| Compound | Symmetry | Case | Functional | Result |
|---|---|---|---|---|
| rhombohedral FeMoO3 | R32, rhombohedral | - | r2SCAN+U | theoretical Kane energy EP of the lowest direct interband transition 0.05 eV; theoretical offset of the absorption edge above Eg 0.07 eV; Δn(589 nm) 0.159; optical constant n at 589 nm 2.78 |
| YTa2O5N | Pc | gap: HSE06, wavelength: 589, thickness: 500 | r2SCAN meta-GGA | theoretical Kane energy EP of the lowest direct interband transition 0.24 eV |